{"formula": "triclinic Ag4TeSe5", "sg": "P-1, #2", "xc": "r²SCAN+rVV10", "bulk modulus [GPa]": 39}
{"formula": "tetragonal LiRhBi", "sg": "P4/nmm, #129", "xc": "r2SCAN meta-GGA", "bulk modulus [GPa]": 51}
{"formula": "Gd2Co2In", "sg": "Cmmm", "xc": "r2SCAN meta-GGA", "bulk modulus [GPa]": 71}
{"formula": "orthorhombic BaAg2SiS4", "sg": "I222, #23", "xc": "r2SCAN meta-GGA", "bulk modulus [GPa]": 45}